DFT results

r²SCAN+rVV10 gives the band of the antisymmetric N-C stretch of CH3 bonded to N (3 modes per cell) at the reacting site after the step B-O-H* + Hf(NMe2)4 → B-O-Hf(NMe2)3* + HNMe2 (earlier: BCl3 binds at O-H and loses Cl as HCl, then H2O replaces the grafted group's Cl with OH, releasing HCl (twice)) on low-cristobalite SiO2(101) (single-silanol coverage: 4.9 nm⁻²) (1.6 nm² cell) (remark: such values missed their lab check in r2SCAN+rVV10; the product may have lower forms) a harmonic frequency ω of the band's lowest-frequency mode of 1156 cm^-1 and a highest harmonic frequency in the band of 1168 cm^-1.